| Compound | Functional | Net Bader charge on the adsorbate [e] | Work function change on adsorption (one adsorbate per 1.35 nm²) [eV] | Highest harmonic wavenumber of the adsorbate [cm-1] |
|---|---|---|---|---|
| CH2C(C)CO adsorbed on Ru(10-15) | rev-vdW-DF2 | -1.38 | -0.10 | 3031 |